DFT results

Compound	System	Method	Remark	Energy relative to the wurtzite film [meV per formula unit]
planar-constrained hexagonal h-AlN with 8.33% of the cations replaced by Zn and 8.33% by Zr	on a wurtzite-phase (0001) template at +2% epitaxial strain, single quasirandom Al40Zn4Zr4N48 supercell	HSE06 on r2SCAN+rVV10 geometries	not checked against measurements	227.6